First-principles data

| crystal | system | theory | remark | result |
|---|---|---|---|---|
| AlAs0.6875Sb0.3125/GaAs0.3125Sb0.6875 on AlAs0.6875Sb0.3125(001) | - | HSE06 with spin–orbit coupling | - | conduction-band edge of GaAs0.3125Sb0.6875 above that of AlAs0.6875Sb0.3125 -0.091 eV; valence-band edge of AlAs0.6875Sb0.3125 above that of GaAs0.3125Sb0.6875 -0.819 eV; calculated E_g(AlAs0.6875Sb0.3125) 1.599 eV; calculated E_g(GaAs0.3125Sb0.6875) 0.689 eV |
| Fe (100)–1L MoSe2 interface | - | r2SCAN+rVV10 with HSE06 band edges | this method failed a lab check: a barrier's change between two contacts, against spectra | n-type SBH 0.508 eV; p-type SBH 1.297 eV |
| amorphous Ga0.6Zr0.4O1.24N0.31 on Si | - | dielectric-dependent PBE0 | a learned potential made the glass; this method failed its lab check | calculated band-gap energy of the gate insulator 4.384 eV |
| Pnma PdGe(101) on P63/mmc AlTi4N3(0001) | - | r2SCAN+rVV10 | - | interfacial work of separation 4.06 J/m^2; shortest interatomic distance across the interface 2.47 Å; contact potential across the interface -0.07 eV |
| V3Rh in contact with AlGaN2 (10-10) | - | r2SCAN with HSE06 band edges | this method failed its lab check | n-type SBH 1.53 eV; p-type SBH 2.65 eV |
| R3m InSe (0001)/Fm-3m SrO (100) stack | - | r2SCAN+rVV10 with HSE06 band edges | - | valence-band edge of InSe above that of SrO -0.11 eV; conduction-band edge of InSe above that of SrO -3.76 eV |
| F-43m AlAs (110) covered by F-43m LiZnN (110) | - | r2SCAN+rVV10 | - | interfacial work of separation 1.21 J/m^2; shortest interatomic distance across the interface 1.84 Å; dipole potential step across the interface -1.48 eV |
| Pm-3m BaMoO3 (100)/P4_2/mnm ZnSb2O6 (100) Schottky contact | - | r2SCAN+rVV10 with HSE06 band edges | this method failed a lab check: a barrier's change between two metals on one substrate | n-type SBH -0.59 eV; p-type SBH 3.40 eV |
| amorphous Ti0.9Hf0.1O1.22N0.52 on GaN | - | r2SCAN with hybrid band edges | a learned potential made the glass | valence band discontinuity (barrier for holes) -0.019 eV |
| Cmce Bi2TeO6 (010) covered by Cmcm ScGe2 (010) | - | r2SCAN+rVV10 | - | shortest interatomic distance across the interface 2.04 Å; dipole potential step across the interface -3.13 eV |
| I4mm Pb2ZrTiO6 (110) [perovskite (100)] covered by I4/mmm Ba2ZrO4 (001) | - | r2SCAN+rVV10 | - | interfacial work of separation 2.77 J/m^2; shortest interatomic distance across the interface 1.96 Å; dipole potential step across the interface -2.14 eV |
| H as an interstitial at the interface of C49-TiSi2(021) on Si(110) | 1.19×10¹⁴ per cm² | DFT-HSE06 | an idealized interface; the same calculation in r2SCAN failed its lab check | electron Schottky barrier height shift, doped minus undoped -0.11 eV |
| Ag (111)–1L SnSe interface | - | r2SCAN+rVV10 | - | rigid work of separation 0.865 J/m^2; monolayer–substrate separation 2.729 Å; work function Φ of the contact 4.527 eV; ΔE_vac on adding the sheet -0.396 eV |
| Pnma Sb2Se3(100) on I4mm BaSrTi2O6(110) [perovskite (100)] | - | r2SCAN+rVV10 | - | interfacial work of separation 0.42 J/m^2; shortest interatomic distance across the interface 2.66 Å; dipole potential step across the interface -0.31 eV |
| largely disordered PtZr on amorphous HfO2 with 4.5 O/nm² between them | - | r2SCAN with HSE06 band edges | a learned potential made the glass; doubtful | p-type SBH 4.171 eV |
| P2_1/m PbTi3O7 (100)/P-4m2 Ga2AsP (100) [zincblende (110)] stack | - | r2SCAN+rVV10 with HSE06 band edges | - | valence-band edge of PbTi3O7 above that of Ga2AsP -1.48 eV; conduction-band edge of PbTi3O7 above that of Ga2AsP 0.05 eV |
| Ia-3 Lu2O3(100) on I4/mmm Ba2HfS4(001) | - | r2SCAN+rVV10 with HSE06 band edges | - | valence-band edge of Lu2O3 above that of Ba2HfS4 -1.21 eV; conduction-band edge of Lu2O3 above that of Ba2HfS4 2.89 eV |
| F-43m GaSb(100) on I-4m2 KGa3(112) | - | r2SCAN+rVV10 with HSE06 band edges | - | valence-band edge of GaSb above that of KGa3 0.31 eV; conduction-band edge of GaSb above that of KGa3 0.40 eV |
| I-4 ZnIn2Se4(100) on I-42d MgGeAs2(100) | - | r2SCAN+rVV10 with HSE06 band edges | - | valence-band edge of ZnIn2Se4 above that of MgGeAs2 -0.56 eV; conduction-band edge of ZnIn2Se4 above that of MgGeAs2 -0.26 eV |
| nitrogen occupying Ge or Si lattice sites at the interface of Si0.75Ge0.25 on (001)-oriented silicon | 1.69×10¹⁴ per cm² | DFT-r2SCAN | another sort of site lies lower; the alloy is an ordered stand-in; a nearly equal site gives another shift | impurity energy on the Si sublattice in the first atomic plane of Si0.75Ge0.25, referenced to the principal interfacial site 0.07 eV; relative energy of the interface interstitial (main interface site as zero) -0.32 eV; energy at the Ge site in the second atomic layer of Si0.75Ge0.25 relative to the main interface site 0.04 eV; energy at the Si site in the second atomic layer of Si0.75Ge0.25 relative to the main interface site 0.00 eV; interstitial energy in the Si0.75Ge0.25 interior with respect to the main interface site -0.31 eV; dopant energy on the Si sublattice deep inside Si0.75Ge0.25, relative to the primary interface site 0.05 eV |
| P6/mmm TiB2(10-11) on Pnma GeS(100) | - | r2SCAN+rVV10 | this method failed a lab check: work of separation | interfacial work of separation 1.27 J/m^2 |
| R-3m PdCoO2 (01-12) covered by Pm-3m YZn (110) | - | r2SCAN+rVV10 | - | interfacial work of separation 3.16 J/m^2; shortest interatomic distance across the interface 2.12 Å; contact potential across the interface -1.37 eV |
| Gd on BAs(001) | - | r2SCAN with HSE06 band edges | this method failed a lab check: a barrier's change between two contacts on one III–V crystal; this method failed a lab check: a barrier's change between two nitrides or other such compounds on Si or Ge; 4f levels left out | n-type SBH 1.18 eV; p-type SBH 0.58 eV |
| R-3m RbLuO2 (0001) covered by Cmcm Zr3AlN (001) | - | r2SCAN+rVV10 | this method failed a lab check: work of separation | interfacial work of separation 0.36 J/m^2 |
| IrO2 on ZnO(000-1) | - | DFT-r2SCAN | - | areal energy density of the interface 1.37 J/m^2 |
| I41/amd YSi2(001) on F-43m ScNiBi(100) | - | r2SCAN+rVV10 | - | shortest interatomic distance across the interface 2.22 Å; dipole potential step across the interface 0.79 eV |
| P6_3/mmc RhTe (10-10)/Pm-3m BaSnO3 (110) Schottky contact | - | r2SCAN+rVV10 with HSE06 band edges | this method failed a lab check: a barrier's change between two metals on one substrate | n-type SBH -0.28 eV; p-type SBH 2.86 eV |
| Pm-3m Na3OCl (110) covered by Pnma MoO3 (100) | - | r2SCAN+rVV10 | - | interfacial work of separation 0.70 J/m^2; shortest interatomic distance across the interface 2.23 Å; dipole potential step across the interface 3.61 eV |
| TiC in contact with AlGaN2 (0001) | - | r2SCAN with HSE06 band edges | this method failed its lab check | n-type SBH 1.86 eV; p-type SBH 2.32 eV |
| I-42d AgAlS2 (101) covered by I-42d CuInS2 (101), lattice match 2 | - | r2SCAN+rVV10 | - | interfacial work of separation 0.63 J/m^2; shortest interatomic distance across the interface 2.25 Å |
| amorphous AlO1.29N0.14 on 4H-SiC | - | dielectric-dependent PBE0 | a learned potential made the glass | calculated band-gap energy of the gate insulator 6.479 eV |
| Ba0.5Pb0.5TiO3/AgNbO3 heterojunction, (001) orientation, at the in-plane lattice constant of SrTiO3 | - | a dielectric-dependent hybrid with spin–orbit coupling | - | valence-band edge of Ba0.5Pb0.5TiO3 above that of AgNbO3 0.207 eV; calculated E_g(Ba0.5Pb0.5TiO3) 2.465 eV; calculated E_g(AgNbO3) 2.178 eV |